Q³ α-cristobalite SiO2(101) surface (4.9 SiOH nm⁻²), band of the skeletal bend at Mo bonded to three N and O (mixed with the skeletal bend at C bonded to three C and N; Mo-N stretch of N bonded to C and Mo; the higher in wavenumber of 2 such; one mode per cell) at the reacting site after the step O-H* + Mo(NtBu)2(NMe2)2 → O-Mo(NtBu)2(NMe2)* + HNMe2, in-plane cell area of 1.6 nm² / r²SCAN+rVV10 (remark: the product may have lower forms) / relative contribution of the named vibration to the band: 32 %